1. gaseous GeCl3(NH2)⁻, doublet, anion of: aminotrichlorogermane: ωB97X-D3(BJ) minimum Ge–Cl distance between central atom and ligand 2.252 Å, longest centre–ligand distance r_max(Ge–Cl) 2.363 Å, internuclear separation R(Ge–N) 1.848 Å, smallest angle subtended at germanium by two bonded chlorine atoms 99 °, largest Cl–Ge–Cl bond angle 157 °, smallest angle between Ge–Cl and Ge–N bonds at the same Ge atom 94 °